Computed values

According to rev-vdW-DF2, atomic Cl adsorbed on Al-terminated θ-CuAl2(001) precovered with 8.2 Cl per nm² (1.46 nm² cell) (remark: the surface itself rearranges) has a shortest bond from adsorbate Cl to surface Al of 2.27 Å.